Simulation summary

AlN, B–Ca complex (BAl–CaAl), charge +1, spin 1, about C1 symmetry, nucleus: N with 3 Al at 1.88 to 1.95 Å and 1 Ca at 2.92 Å, with the most spin by PBEsol on HSE06 geometries -> isotropic hyperfine parameter A_iso of ¹⁴N 8.91 MHz, nitrogen-14 anisotropic hyperfine parameter (A∥ − a)/2 14.8 MHz, ¹⁴N NQCC 4.39 MHz, N↑ − N↓ in the atom's Voronoi cell 0.690 electrons